[TASK] a Si vacancy with added H near the interface of nitrided SiO2 on 4H-SiC(11-20), 2.2 Å into the 4H-SiC from interface 1 (remark: one site in one model; a broken-symmetry spin state; the same calculation in HSE06 missed its lab check): thermodynamic charge-state transition energy (0/-1) measured from the valence band top of 4H-SiC = 1.02 eV